At the MACE-MPA-0 (machine-learned potential) level, Mn at the In position (11-fold site) in trigonal In<sub>3</sub>Ni<sub>2</sub> in P-3m1 (1 out of 18) shows a substitution energy of 0.60 eV.